First-principles data

According to G0W0@ωB97X-D3(BJ)//ωB97X-D3(BJ), gaseous SnFCl (name: chlorofluorotin) (remark: not checked against measurements) has a binding energy of occupied level 8, counted from the highest, with levels of like energy grouped of 24.5 eV and a binding energy of occupied level 9, counted from the highest, with levels of like energy grouped of 35.0 eV.

According to PBE0-D3(BJ)//ωB97X-D3(BJ), gaseous CrCp(CO)(NO) (name: carbonyl(cyclopentadienyl)(nitrosyl)chromium) (remark: not checked against measurements) has a vertical ionization potential of 7.33 eV, an electron affinity at the fixed neutral geometry of 0.79 eV, an EA_adiab of 1.12 eV and a negative-ion vertical detachment energy of 1.33 eV.

According to HSE06 ΔSCF on r2SCAN geometries, an O atom (of a hydroxyl; neighbours Zn at 1.95 Å (which has 4 O), Zn at 2.03 Å (5 O), In at 2.40 Å (5 O); H at 0.970 Å; 0.97 Å from the defect) at interstitial H (charge -1; as a hydroxyl; nearest metals Zn at 2.5 Å, Zn at 2.5 Å, In at 2.7 Å, Ga at 2.7 Å and Zn at 3.2 Å) in amorphous indium gallium zinc oxide with an atomic ratio of In:Ga:Zn = 2:1:3 (remark: a learned potential made the glass; it may ionize in a larger cell; metals trap two of the electrons, and in HSE06 such forms are almost never as stable as charge +1; without the cell's charged background, about 0.2 eV higher per unit of positive charge) has an O 1s core-level shift (CLS) from the mean O binding energy in the pristine film of 1.88 eV.

At the rev-vdW-DF2 with HSE06 band edges level, Re on B's site in cubic BAs (F-43m) (with the pure elements as reservoirs) (remark: not checked against measurements) shows an E_form (E_F at midgap) of 4.34 eV and an energetically most favorable charge state, Fermi level halfway between VBM and CBM of 0.00 e.

According to harmonic transition-state theory on r2SCAN+rVV10//rev-vdW-DF2, Si3H8(a) → SiH3SiH2SiH2(a) + H(a) on Si-terminated t-MoSi2(112) predosed to a coverage of 14.5 F atoms/nm² (1.24 nm² surface supercell) (remark: the same calculation in rev-vdW-DF2 missed its lab check on clean surfaces' barriers; the surface itself rearranges; the layer rearranges into a lower form than its reference; the layer has a lower arrangement that the search missed; the barrier may be far too high, as the path may not begin at the reactant's lowest pose; counts from the reactant's rearranged layer; the top may be too high, as its layer is in a higher form than the reactant's; may include a further rebuilding of the surface) has a log₁₀ of the forward rate constant k_f (s⁻¹) at 200 °C of -5.3, a log₁₀ of the forward rate constant k_f (s⁻¹) at 300 °C of -2.4 and a log₁₀ of the forward rate constant k_f (s⁻¹) at 400 °C of -0.3.

At the r2SCAN+rVV10 level, SiH2Cl2 adsorbed on fluorinated MgO(111) with 13.1 bridging F per nm² (associative (non-dissociative) adsorption at 1.09 nm⁻²) shows a net atoms-in-molecules (Bader) charge on the adsorbate of 0.02 e and a change in vacuum level on adsorption of -0.12 eV.

According to r²SCAN, a pair made of a beryllium-on-gallium substitution and a fluorine-on-oxygen substitution in β-Ga2O3 (C2/m) (charge 0, at a 4-fold site of Ga and a 3-fold site of O, Cs symmetry, atom: the defect's Be, with 3 O as neighbours) has an on-site IFC along the stiffest principal axis (rest of the lattice fixed) of 21.4 eV/Å², an on-site force constant along the intermediate principal axis (all other atoms fixed) of 17.8 eV/Å² and an on-site force constant along the softest direction (all other atoms fixed) of 5.44 eV/Å².

According to HSE06 on r2SCAN geometries, an In atom (bonded to 6 O at 2.10 to 2.28 Å) in amorphous indium gallium zinc oxide with an atomic ratio of In:Ga:Zn = 3:1:1 (quenched structure 7, no defects) (remark: such values missed their lab check, which had only other elements; a learned potential made the glass) has a ¹¹⁵In NQCC (C_Q) of 197 MHz.

At the PBEsol on HSE06 geometries level, Hg on Al's site in wurtzite AlN (P63mc) (charge 0, spin 1/2, about C3v symmetry, nucleus: Al with 4 N at 1.89 to 1.90 Å, 2.78 Å from the atom with the most spin) (remark: the isotropic part lacks core polarization) shows an isotropic hyperfine parameter a for ²⁷Al of 3.89 MHz and a ²⁷Al dipolar hyperfine coupling b (A_∥ = a_iso + 2b) of 0.37 MHz.

At the HSE06 (partly with r2SCAN force constants) + T-matrix and Boltzmann transport level, a silver-on-zinc substitution in ZnInGaO4 (R3m) (ordered model, q = +1, n_def = 1×10²⁰ cm⁻³, without phonon-carrier scattering) (remark: the same calculation in r2SCAN missed its lab check on dopants that give free carriers; the real, disordered material conducts heat much less well) shows a mean rate of pure mass-difference scattering of phonons by defects at 0.5 THz of 0.0022 ns⁻¹, a mean rate of pure mass-difference scattering of phonons by defects at 1 THz of 0.040 ns⁻¹, a mean rate of pure mass-difference scattering of phonons by defects at 1.5 THz of 0.27 ns⁻¹, a mean rate of pure mass-difference scattering of phonons by defects at 2 THz of 1.3 ns⁻¹, a mean rate of pure mass-difference scattering of phonons by defects at 3 THz of 15 ns⁻¹ and a mean rate of pure mass-difference scattering of phonons by defects at 4 THz of 32 ns⁻¹.

At the PBEsol ΔSCF on r2SCAN+rVV10 geometries level, a C atom (bonded to 3 H and C; one of 2 alike) of intact adsorbed ZnEt2 on bare cubic TaN(100), distorted (coverage 0.65 per nm²) (remark: not checked against measurements; the thin slab distorts; the surface is metastable, as it has a lower form; the slab is probably too thin, so it may be 0.4 eV off) shows a C 1s core-level shift vs. C bonded to 3 H and C in gaseous DEZ (adsorbate-free surface work function added) of -1.55 eV.

At the HISS level, C on Si's site next to interstitial H in zinc-blende SiGe (F-43m) (an ordered alloy, net spin 0 μB at charge +1 and 1 μB at charge 0) (remark: the same atoms are lower as another defect; such values missed their lab check) shows an emission bandwidth at 0 K for electron capture by a center of charge +1 of 0.09 eV.